Calculated properties

1. a Si dangling bond (backed by two O and one Si) near the interface of SiO2 on Si(110), 1.4 Å into the amorphous SiO2 from interface 1, total charge 0, reaction: Si-H + NH3 → Si-NH2 + H2: r2SCAN+rVV10 (remark: one path at one site in one model; an end point may not be fully relaxed; the path dips below its start; not checked against measurements) E(initial) w.r.t. isolated passivated site (q = 0) + gas-phase NH3 0.58 eV